Crystal	Space group	System	Method	Remark	Result	experiment
Ir3Fe	Cmcm, #63	+2% biaxial strain in the (001) plane, other dimensions held	DFT-HSE06	-	density of states within about 0.4 eV of the Fermi level 0.515 states/eV per atom; largest spin moment on one atom 3.632 μB	-
C6H4F8N2O6	P-1, #2	-1.5% uniaxial strain along [100]	rVV10	-	energy relative to the unstrained cell 0.196 meV/atom; uniaxial stress, positive in tension -0.345 GPa	-
LiBi2NbO6	R3, #146	R3 order with 40% unlike pairs	DFT-r2SCAN	doubtful: a label or description may not fit the structure that was computed	onset of strong absorption (10 per μm) 3.191 eV; reflectance at 589 nm 19.36 %; refractive index at 589 nm 2.571; extinction coefficient at 589 nm 0.000; refractive index at 193 nm 2.138; extinction coefficient at 193 nm 1.616	-
TiBi	P63/mmc	started as P63/mmc	OFR2	-	formation energy -0.12 eV per atom	-
Zr3Bi2Sb	Cmcm, #63	-1.5% uniaxial strain along [010]	SOGGA	-	density of states within about 0.4 eV of the Fermi level 0.648 states/eV per atom	-
InLu5N6	C2/m	-	DFT-r2SCAN	-	hole mass (harmonic mean over directions) 0.406 m_e	-
Mg4Rh8Al3Si	Pm-3m, #221	-	DFT-r2SCAN	doubtful	density of states within about 0.4 eV of the Fermi level 0.247 states/eV per atom	-
SbGa2NAs2	Imm2, #44	-	MACE-MPA-0 (machine-learned potential)	without LO-TO splitting	highest zone-center phonon 317 cm⁻¹	-
RuCuPtAl	F-43m, #216	-	r2SCAN+SOC	-	largest orbital moment on one atom, in size 0.103 μB	-
In2TiSe3	P2_1/m, #11	on the lattice of In2ZrSe3	DFT-HSE06	-	computed band gap 0.28 eV	-
SC16 GaAs	Pa-3	-	r2SCANh	-	computed band gap 0.16 eV	GaAs (zincblende, F-43m): band gap 1.43 eV
Pt2Tl3	P-3m1	-	AM05	-	volume 21.9 Å³ per atom	-